First-principles data

BiIrO$_3$ (P2$_1$/m, No. 11) was studied in r2SCAN+rVV10, where its mean atomic volume equals 13.2 A^3/atom. CaMnAl$_2$O$_6$ (C2/m, No. 12) was studied in r2SCAN+U, where its crystal density equals 3.58 g/cc and its energy relative to the most stable decomposition products equals 12 meV/atom. Al3O4 (P-3m1) was studied in DFT (r2SCAN), where its mean atomic volume equals 11.7 A^3/atom. Within DFT (r2SCAN), RbBaLuIrO$_6$ (F-43m, No. 216) is found to have a crystal density of 8.09 g/cc and an E$_{coh}$ per atom of 5.41 eV/atom. Within DFT (r2SCAN), full-Heusler Co$_2$CrGa is found to have a B$_0$ of 217 GPa. Within hybrid DFT (HSE06), LiBe$_4$In$_4$Al$_5$Si$_6$N$_{20}$ (Pc, No. 7) is found to have a calculated energy band gap of 4.49 eV. Sr$_2$ZnO$_2$(SeO$_4$) (P2$_1$/c, No. 14) was studied in DFT (r2SCAN), where its mean atomic volume equals 15.3 A^3/atom. Within DFT (r2SCAN), Ba$_2$Bi$_2$OSe$_4$ (C2/m, No. 12) is found to have a formation energy per atom of -1.49 eV/atom. ordered Sc$_{0.25}$Ga$_{0.75}$N (Pmc2$_1$, No. 26) was studied in DFT (r2SCAN), where its mean atomic volume equals 12.1 A^3/atom. Mn6GaSiC2 (Fm-3m) was studied in DFT (r2SCAN), where its maximum magnetic moment on an individual atom equals 2.83 μB, its volume magnetization μ$_{0M}$ equals 0.00 T, its Fermi-level spin polarization magnitude equals 0.00 % and its energy by which FM order is favored over the best competing order equals -64 meV per magnetic atom. Within DFT (r2SCAN), TiV2C3 (C2/m) is found to have a formation energy per atom of -0.69 eV/atom. Within HSE06+D3, TiW2O7 (P-1) is found to have a calculated smallest valence-to-conduction band separation at the same k-point of 0.42 eV and a crystal density of 7.94 g/cc. Fe$_2$CuAuP$_2$ (P2$_1$/m, No. 11) was studied in r2SCAN+rVV10, where its formation energy per atom equals -0.16 eV/atom. TaVNi$_4$ (P4/mmm, No. 123) was studied in DFT (r2SCAN), where its formation energy per atom equals -0.24 eV/atom. La$_4$Cu$_4$O$_9$ (Pm, No. 6) was studied in r2SCAN+U, where its crystal density equals 5.45 g/cc and its energy relative to the most stable decomposition products equals 54 meV/atom. ScSn2Bi3 (Pm) (no spin) was studied in r2SCAN+rVV10, where its formation energy per atom equals -0.21 eV/atom.